Calculated properties

1. nitrogen adatom on a clean tantalum (110) surface, coverage 0.81 per nm²: RPBE min. d(N–Ta), adsorbate N to surface Ta 2.04 Å
2. bare (10-10) face of AlN, C atom (in C5H7O2; bonded to 3 H and C; C-C 1.53 Å) of reacted acetylacetone (enol) (split into C5H7O2 (on Al and N) and H (on N)), coverage 1.08 per nm²: PBEsol ΔSCF on r²SCAN+rVV10 geometries (remark: not checked against measurements; other products may be lower) ΔE_B(C 1s) relative to C bound to 3 H and C (non-H neighbor at 1.50 Å) in the free Hacac molecule -2.16 eV